Calculated properties

alpha-tungstia (space group #129)
functional: r2SCAN
bulk modulus: 166 GPa
expt.: WO3 (P21/c): bulk modulus 27 GPa

triclinic C$_{2}$HNBr$_{3}$ (space group #2)
functional: r2SCAN+D4
volume: 20.7 Å³ per atom